With LDA, we obtain for orthorhombic Ba₂SrHfTi₂O₉ [Cmmm] (remark: doubtful: it includes the strain energy of another functional's geometry) an energy of mixing from Ba2SrTi3O9 and Ba2SrHf3O9 in the Cmmm structure of 11.50 meV/atom.